compound & space group & functional & result \\
\hline
Ni$_{15}$Ti$_4$O$_{24}$ & P-3m1 & r2SCAN+U & hole eff. mass (ab plane) 2.2 m₀; c-axis hole mass m$_h$,c 45 m₀ \\
Li$_8$Mn$_4$O$_{11}$ & P1 & r2SCAN+U & ΔE$_{hull}$ 13 meV/atom; calculated density 3.72 g/cm^3 \\